First-principles data

triclinic V7Sb3O24 (P1); r²SCAN+U; formation energy -2.12 eV/atom
tetragonal MnNbGe (P4/nmm); r2SCAN; formation energy -0.38 eV/atom